We ran r2SCAN+rVV10 on polar Pca2₁ orthorhombic ZrO₂ ((011) film, -3% biaxial strain, homogeneous switching with exchange of the polar and spacer layers) (remark: not checked against measurements) and found that its transition-state energy for polarization switching, relative to the initial polar state is 28.9 meV per formula unit, its half the switched polarization along c is 59.6 μC cm⁻² and its spontaneous polarization along the film normal is 43.4 μC cm⁻².